Calculated properties

Q: What does SevenNet-0 (machine-learned potential) give for V₂CGe (R3̄m, #166) (remark: doubtful: the cell is unstable against strain in DFT)?
A: The shear modulus (Hill average) is 40.90 GPa, the Young's modulus (Hill average) is 113.9 GPa, the elastic constant C11 is 217.6 GPa, the elastic constant C12 is 142.2 GPa, the elastic constant C13 is 154.1 GPa and the elastic constant C33 is 253.8 GPa.

Q: What does PBEsol give for scheelite-type TcAgO₄?
A: The shear modulus (Hill average) is 11.20 GPa, the Young's modulus (Hill average) is 31.32 GPa, the elastic constant C11 is 71.11 GPa, the elastic constant C12 is 30.18 GPa and the elastic constant C13 is 49.01 GPa.

Task: estimate the SevenNet-0 (machine-learned potential) result for CaCdSi2N4 (I-4).
Answer: shear modulus (Hill average) 62.59 GPa, Young's modulus (Hill average) 164.1 GPa, elastic constant C11 283.2 GPa, elastic constant C12 95.72 GPa, elastic constant C13 125.8 GPa and elastic constant C33 135.3 GPa

Task: estimate the PBEsol result for In₄P₃Sb (R3m, #160).
Answer: shear modulus (Hill average) 26.78 GPa, Young's modulus (Hill average) 69.63 GPa, elastic constant C11 98.41 GPa, elastic constant C12 40.56 GPa, elastic constant C13 33.87 GPa and elastic constant C33 109.3 GPa

Task: estimate the MACE-MPA-0 (machine-learned potential) result for Mo5WH6 (P-62m).
Answer: shear modulus (Hill average) 117.8 GPa, Young's modulus (Hill average) 313.8 GPa, highest zone-centre vibration of the computed cell 1094 cm⁻¹, energy of mixing from WH and MoH in the P63/mmc structure 5.359 meV/atom, Poisson's ratio (Hill average) 0.332 and longitudinal speed of sound in a polycrystal 6.645 km/s

Q: What does SevenNet-l3i5 (machine-learned potential) give for ZrHfGe₂As₂ (P4mm, #99)?
A: The shear modulus (Hill average) is 57.03 GPa, the Young's modulus (Hill average) is 147.7 GPa, the elastic constant C11 is 187.5 GPa, the elastic constant C12 is 94.08 GPa, the elastic constant C13 is 79.29 GPa and the elastic constant C33 is 196.9 GPa.

Task: estimate the PET-MAD-S 1.6+D3(BJ) (machine-learned potential) result for GaAlCaPo₄ (I222, #23).
Answer: shear modulus (Hill average) 14.05 GPa, Young's modulus (Hill average) 35.97 GPa, Poisson's ratio (Hill average) 0.280, longitudinal speed of sound in a polycrystal 2.568 km/s, transverse speed of sound in a polycrystal 1.419 km/s and elastic Debye temperature 146.7 K

Task: estimate the PET-OMat-S (machine-learned potential) result for Al₄PAs₃ (Amm2, #38).
Answer: shear modulus (Hill average) 40.86 GPa, Young's modulus (Hill average) 102.8 GPa, Poisson's ratio (Hill average) 0.257, Vickers hardness (empirical estimate) 6.169 GPa, longitudinal speed of sound in a polycrystal 6.152 km/s and transverse speed of sound in a polycrystal 3.516 km/s

Task: estimate the PET-OMAD-S (machine-learned potential) result for InGa3P2As2 (P-4m2).
Answer: shear modulus (Hill average) 34.28 GPa, Young's modulus (Hill average) 87.89 GPa, elastic constant C11 119.8 GPa, elastic constant C12 29.77 GPa, elastic constant C13 52.03 GPa and elastic constant C33 97.43 GPa

Q: What does SevenNet-l3i5 (machine-learned potential) give for NaRb₅O₂Te (P4/mmm, #123)?
A: The shear modulus (Hill average) is 7.49 GPa, the Young's modulus (Hill average) is 19.49 GPa, the elastic constant C11 is 29.14 GPa, the elastic constant C12 is 8.20 GPa, the elastic constant C13 is 11.37 GPa and the elastic constant C33 is 26.51 GPa.

Q: What does MACE-MPA-0 (machine-learned potential) give for W₂GeSi₃ (C2, #5)?
A: The shear modulus (Hill average) is 149.6 GPa, the Young's modulus (Hill average) is 383.1 GPa, the Poisson's ratio (Hill average) is 0.281, the longitudinal speed of sound in a polycrystal is 6.830 km/s, the transverse speed of sound in a polycrystal is 3.772 km/s and the elastic Debye temperature is 521.6 K.

Q: What does SevenNet-l3i5 (machine-learned potential) give for Cu₂Sr (Fd3̄m, #227)?
A: The shear modulus (Hill average) is 23.61 GPa, the Young's modulus (Hill average) is 62.24 GPa, the elastic constant C11 is 85.02 GPa, the elastic constant C12 is 42.96 GPa, the elastic constant C44 is 25.51 GPa and the Poisson's ratio (Hill average) is 0.318.

Task: estimate the PBEsol result for Lu5ScTaO12 (P1).
Answer: shear modulus (Hill average) 71.46 GPa, Young's modulus (Hill average) 187.8 GPa, highest zone-centre vibration of the computed cell 767.3 cm⁻¹, energy of mixing from Sc6TaO12 and Lu6TaO12 in the R-3 structure 3.305 meV/atom, Poisson's ratio (Hill average) 0.314 and longitudinal speed of sound in a polycrystal 5.375 km/s

Task: estimate the PET-OMat-S (machine-learned potential) result for V2WRh (P4/mmm).
Answer: shear modulus (Hill average) 71.55 GPa, Young's modulus (Hill average) 193.6 GPa, elastic constant C11 307.6 GPa, elastic constant C12 195.5 GPa, elastic constant C13 162.6 GPa and elastic constant C33 319.0 GPa

Q: What does PBEsol give for IrCuS₂ (R3̄m, #166)?
A: The shear modulus (Hill average) is 31.72 GPa, the Young's modulus (Hill average) is 87.89 GPa, the elastic constant C11 is 174.7 GPa, the elastic constant C12 is 73.95 GPa and the elastic constant C13 is 100.5 GPa.

Task: estimate the r²SCAN result for Pt10CuNi (Imm2) (remark: doubtful).
Answer: shear modulus (Hill average) 49.91 GPa, Young's modulus (Hill average) 140.2 GPa, highest zone-centre vibration of the computed cell 193.6 cm⁻¹, energy of mixing from Pt5Ni and Pt5Cu in the P-62m structure -1.134 meV/atom, Poisson's ratio (Hill average) 0.404 and longitudinal speed of sound in a polycrystal 4.009 km/s

Q: What does PET-OMAD-S (machine-learned potential) give for Ga5AlAs4Bi2 (P3m1)?
A: The shear modulus (Hill average) is 22.62 GPa, the Young's modulus (Hill average) is 59.52 GPa, the elastic constant C11 is 84.84 GPa, the elastic constant C12 is 40.41 GPa, the elastic constant C13 is 31.67 GPa and the elastic constant C33 is 107.5 GPa.

Q: What does PET-MAD-S 1.6 (machine-learned potential) give for Cu₂Mg₂Ba (I4/mmm, #139)?
A: The shear modulus (Hill average) is 14.09 GPa, the Young's modulus (Hill average) is 37.86 GPa, the elastic constant C11 is 53.41 GPa, the elastic constant C12 is 35.68 GPa, the elastic constant C13 is 33.68 GPa and the elastic constant C33 is 49.87 GPa.

Task: estimate the SevenNet-l3i5+D3(BJ) (machine-learned potential) result for Cd₅SSe₄ (R3m, #160).
Answer: shear modulus (Hill average) 12.66 GPa, Young's modulus (Hill average) 35.08 GPa, elastic constant C11 72.10 GPa, elastic constant C12 42.26 GPa, elastic constant C13 38.45 GPa and elastic constant C33 74.75 GPa

Q: What does MACE-MPA-0 (machine-learned potential) give for In2GeI4 (C2/m)?
A: The shear modulus (Hill average) is 5.96 GPa, the Young's modulus (Hill average) is 14.94 GPa, the Poisson's ratio (Hill average) is 0.254, the longitudinal speed of sound in a polycrystal is 1.958 km/s, the transverse speed of sound in a polycrystal is 1.125 km/s and the elastic Debye temperature is 108.0 K.

Task: estimate the PBEsol result for PbSr₃Te₄ (Pmmm, #47).
Answer: shear modulus (Hill average) 21.39 GPa, Young's modulus (Hill average) 53.91 GPa, Poisson's ratio (Hill average) 0.260, longitudinal speed of sound in a polycrystal 3.394 km/s and transverse speed of sound in a polycrystal 1.933 km/s

Q: What does PET-OMAD-S (machine-learned potential) give for BaRbP (F4̄3m, #216)?
A: The shear modulus (Hill average) is 4.54 GPa, the Young's modulus (Hill average) is 12.66 GPa, the elastic constant C11 is 37.61 GPa, the elastic constant C12 is 10.75 GPa, the elastic constant C44 is 1.74 GPa and the Poisson's ratio (Hill average) is 0.393.

Task: estimate the PET-OMat-S (machine-learned potential) result for Ba₂Ga₃Si₃In₂ (C2, #5).
Answer: shear modulus (Hill average) 15.61 GPa, Young's modulus (Hill average) 41.98 GPa, highest zone-centre vibration of the computed cell 238.5 cm⁻¹, energy of mixing from BaGa3In and BaSi3In in the I4mm structure 29.36 meV/atom, Poisson's ratio (Hill average) 0.344 and longitudinal speed of sound in a polycrystal 3.500 km/s

Q: What does SevenNet-l3i5 (machine-learned potential) give for Ni₂RhTi₃ (P4/mmm, #123)?
A: The shear modulus (Hill average) is 26.94 GPa, the Young's modulus (Hill average) is 76.94 GPa, the elastic constant C11 is 199.9 GPa, the elastic constant C12 is 157.3 GPa, the elastic constant C13 is 170.8 GPa and the elastic constant C33 is 205.9 GPa.